First-principles data

CuMn2O5(OH) in Pmn21 by r2SCAN+rVV10 => maximum magnetic moment on an individual atom 2.37 μB, J_s 0.00 T, FM stabilisation energy against the most favourable competing order -88 meV per magnetic atom
BaSrPb in F4̄3m by hybrid DFT (HSE06) => calculated band gap 0.46 eV
RhGe₃P₃ in Cm by hybrid DFT (HSE06) => calculated band gap 1.24 eV
Mn₂CrOsO₆ in R3 by r2SCAN+U => maximum magnetic moment on an individual atom 4.10 μB, J_s 1.10 T, FM stabilisation energy against the most favourable competing order 6.8 meV per magnetic atom